With r²SCAN, we obtain for interstitial Mn in cubic Y2O3 (Ia-3) (remark: this charge state isn't settled) a distance from the Mn atom to its nearest neighbour, O (charge -2) of 1.84 Å. Calculations on a Cl atom (in Cl2Ge; bonded to Ge, and to Ta of the surface; one of 2 alike) of reacted GeCl4 (split into Cl2Ge (on Ta) and 2 × Cl (on Ta)) on TaN(100) (cubic, clean, distorted) (coverage 0.65 per nm²) with r²SCAN+rVV10 (remark: the thin slab distorts; the surface is metastable, as it has a lower form; other products may be lower) yield a bond length Cl-Ge of 2.59 Å, a bond length Cl-Ta (to the surface) of 2.49 Å and a height above the adsorbate-free surface's top heavy atom of 1.9 Å. Calculations on interstitial Cl in amorphous In-Ga-Zn oxide (In:Ga:Zn = 10:1:1) with HSE06 (relaxed in HSE06) (remark: a learned potential made the glass; not checked against measurements; a lower hop is often missed; one hop doesn't show how mobile it is) yield a standard deviation over sites of the lowest single-hop barrier (charge -1, Cl moves to another place) of 0.63 eV. Calculations on AlH2_ads + CuCl_ads → AlH2Cl_ads + Cu_ads on mixed Al/Cu-terminated η2-CuAl(001) (b < c < a) with r²SCAN+rVV10//rev-vdW-DF2 (remark: this method puts whole depositions too far uphill) yield a reaction energy (each species adsorbed separately) of 0.32 eV.